Calculations on BIr (space group Cmcm) with r²SCAN yield a DOS at the Fermi level of 0.11 per eV per atom. Calculations on Li2PaS4Ti (space group P2/m) with r²SCAN yield a magnetic moment of 0.00 μB/atom. Calculations on Ba4LuO12Re2 (space group R-3m) with r²SCAN yield a magnetization of 0.043 T and a spin polarization P at the Fermi energy of 96 %. With HSE, we obtain for FeCo4Pt (space group P6/mmm) a calculated band gap of 0.00 eV. With r2SCAN+rVV10, we obtain for Ba4SnTe5 (space group I4) an elastic modulus c16 of -12.5 GPa. With r²SCAN, we obtain for Al5As3S3 (space group Pmm2) a Pugh's ductility index (B/G) of 1.74, a speed of longitudinal sound waves of 5.53 km/s, a transverse sound velocity of 3.16 km/s, an average sound velocity of 3.51 km/s, a Debye temperature (ΘD) of 368 K and a theoretical minimum κL of 0.82 W/m-K. With r²SCAN, we obtain for HO10P3PrRb (space group P-1) a number of electrons in occupied 3p states per P atom of 1.1, a barycentre of the filled part of the P 3p band referenced to the valence band edge Ev of -5.20 eV, a number of electrons in occupied 2p states per O atom of 5.0 and a barycentre of the filled part of the O 2p band referenced to the valence band edge Ev of -2.61 eV. Calculations on CdMgTe4Zn2 (space group I-42m) with r2SCAN+rVV10 yield a Vzz(Zn) of 0.76 ×10²¹ V/m², an electric field gradient asymmetry η at the zinc nucleus of 0.00, an abs(CQ) for Zn of 2.26 MHz, a highest nuclear quadrupole resonance frequency of zinc of 0.677 MHz, a Vzz(Te) of -12.7 ×10²¹ V/m² and an electric field gradient asymmetry η at the tellurium nucleus of 0.30. With r2SCAN+rVV10, we obtain for Li4CuI5 (space group R3m) a Vzz(Cu) of -0.50 ×10²¹ V/m², an electric field gradient asymmetry η at the copper nucleus of 0.00, an abs(CQ) for Cu of 2.66 MHz and a highest nuclear quadrupole resonance frequency of copper of 1.33 MHz. With r²SCAN, we obtain for CrN3Ra (space group P21/m) a DOS at the Fermi level of 0.11 per eV per atom. Calculations on Br8Fe2KLi (space group P-3) with HSE yield a max abs(m) in Fe atomic spheres of 3.92 μB and a max abs(m) in Br atomic spheres of 0.15 μB. Calculations on IrPt (space group R-3m) with r²SCAN yield a Re εr at 633 nm wavelength of -26 and an ε2 at 633 nm of 27. With r²SCAN, we obtain for Ce2CsNiS5 (space group Immm) a barycentre of the filled part of the Ni 3d band referenced to the Fermi energy of -2.84 eV, a number of electrons in occupied 3p states per S atom of 4.7 and a barycentre of the filled part of the S 3p band referenced to the Fermi energy of -2.66 eV. With r²SCAN, we obtain for BaAg4In6 (space group P-6m2) a modulus of rigidity (G) of 19.8 GPa, an E of 53.2 GPa, a Poisson coefficient of 0.34, a density of 7.93 g/cm^3, a bulk modulus B of 57.0 GPa and an AU of 0.13. Calculations on BaInSn4 (space group Immm) with r²SCAN yield an avg. Bader vol. (Ba) of 28.8 Å^3, an avg. Bader vol. (In) of 27.1 Å^3 and an avg. Bader vol. (Sn) of 32.6 Å^3. With r²SCAN, we obtain for Ca2In2LaZn2 (space group R-3m) a heat of formation of -0.45 eV atom⁻¹. Calculations on Cu3Au-type HfPt3 with r²SCAN (remark: metallic, and in good metals electrons carry most of the heat) yield a carrier thermal conductivity at 300 K according to the Wiedemann–Franz law of 99 W/m-K, a Pugh's ductility index (B/G) of 2.11, a speed of longitudinal sound waves of 4.57 km/s, a transverse sound velocity of 2.46 km/s, an average sound velocity of 2.75 km/s, a Debye temperature (ΘD) of 324 K and a theoretical minimum κL of 0.83 W/m-K. Calculations on AgCdInS3 (space group Cm) with r2SCAN+rVV10 yield a formation energy relative to the convex hull of 20 meV per atom, an E_coh of 3.34 eV atom⁻¹ and a density of 4.86 g/cm^3. Calculations on F6KPt (space group R-3) with r²SCAN yield a magnetization of 0.10 T and a spin polarization P at the Fermi energy of -100 %. With r²SCAN, we obtain for the 119Sn Mössbauer spectrum of DyLiSn (space group P63mc) a mean IS (vs. CaSnO3 or SnO2) of 1.74 mm/s. With r²SCAN, we obtain for HfTiZr (space group P-6m2) an unscreened plasma frequency of 3.09 eV, an rms electron group velocity at EF of 2.97 ×10⁵ m/s, an interconnect figure of merit ρλ of 16.7 ×10⁻¹⁶ Ω m², a minimum plasma energy ħω_p of 3.09 eV, a largest principal value of ωp of 3.11 eV and a resistivity–mean free path product along the best axis of 16.4 ×10⁻¹⁶ Ω m². With r²SCAN, we obtain for CoPaRbS3 (space group Cmcm) an avg. Bader vol. (Rb) of 27.3 Å^3, an avg. Bader vol. (Co) of 13.2 Å^3, an avg. Bader vol. (Pa) of 19.1 Å^3 and an avg. Bader vol. (S) of 29.0 Å^3. With r²SCAN, we obtain for NiSe2Te (space group R-3m) a number of electrons in occupied 4p states per Se atom of 4.4 and a barycentre of the filled part of the Se 4p band referenced to the Fermi energy of -3.61 eV. Calculations on GeScSm (space group I4/mmm) with r²SCAN yield an average QTAIM charge of Sm of 1.30 e, an average QTAIM charge of Sc of 1.05 e and an average QTAIM charge of Ge of -2.27 e. With r²SCAN, we obtain for Au3GeSc4 (space group R-3m) an unscreened plasma frequency of 3.56 eV, an rms electron group velocity at EF of 4.19 ×10⁵ m/s, an interconnect figure of merit ρλ of 18.7 ×10⁻¹⁶ Ω m², a minimum plasma energy ħω_p of 3.54 eV, a largest principal value of ωp of 3.58 eV and a resistivity–mean free path product along the best axis of 18.5 ×10⁻¹⁶ Ω m². With r²SCAN, we obtain for Sc4RhZnGa2 (space group R-3m) a Re εr at 633 nm wavelength of 3.0 and an ε2 at 633 nm of 15. With HSE, we obtain for I4Nb (space group Cmc21) a calculated band gap of 1.01 eV. With r2SCAN+rVV10, we obtain for BiCaCl6In (space group P-31c) a valence-band separation Ev1 − Ev2 of 0.02 eV. With r²SCAN, we obtain for Mg3ZnGa3Ge2 (space group P-62m) a bare intraband plasma frequency ħω_p of 5.63 eV, a minimum unscreened plasma energy over polarizations of 5.56 eV, a lowest plasmon excitation energy of 14.29 eV, a −ε1/ε2 at 633 nm of 0.19, a solar absorptivity of the opaque material of 33 % and a T_lum (film thickness 10 nm) of 9 %. Calculations on RbV5S8 (space group Cm) with HSE yield a calculated band gap of 1.38 eV. Calculations on FeLa4Mg3 (space group P4/mmm) with r²SCAN yield a dNN(La–Fe) of 3.21 Å and a dNN(La–Mg) of 3.43 Å. Calculations on LaSe6Tb2Tl3 (space group C2/m) with r2SCAN+rVV10 yield a heat of formation of -1.62 eV atom⁻¹.